Computed values

F4 N2 S4 [C2/m] by r2SCAN+D4 → net magnetic moment μ 0.00 Bohr magnetons per atom
Al2 Be3 C3 [P6₃/mmc] by PBE → net magnetic moment μ 0.00 Bohr magnetons per atom